First-principles data

We ran r²SCAN+rVV10 on K2BaCdBiSb (Pmc21) and found that its Bi 6s electron count per atom (filled states) is 1.8, its mean energy of the filled bismuth 6s states measured from the valence band edge is -9.97 eV, its Bi 6p electron count per atom (filled states) is 4.7, its mean energy of the filled bismuth 6p states measured from the valence band edge is -1.15 eV, its Sb 5s electron count per atom (filled states) is 1.8 and its mean energy of the filled antimony 5s states measured from the valence band edge is -8.21 eV.